Simulation summary

Calculations on magnesium incorporated on the iridium sublattice in L12 Ir3Nb (1-in-24 replacement) with DFT-HSE06 yield a density of states within about 0.4 eV of the Fermi level of 0.278 states/eV per atom.
Calculations on the tin germanide SnGe3 (Cm, #8) with DFT-HSE06 yield a density of states within about 0.4 eV of the Fermi level of 0.036 states/eV per atom.